Calculated properties

Compound  Symmetry  Case  Functional  Result
ordered Hf₀.₅Zr₁.₅C  P3̄m1  spin-unpolarized  r2SCAN  D_calc 7.66 g/cc; cohesive energy per atom 7.15 eV/atom
Ba₁₂PtAu₆  R3̄  -  r²SCAN+rVV10, for its lowest face  surface energy 0.40 J m⁻²; work function Φ 2.41 eV
MgZr(BO₃)₂  R3̄  -  r2SCAN  bulk modulus B 149 GPa
Ta2N  P42/mnm  (221) surface  r2SCAN  surface energy 2.70 J m⁻²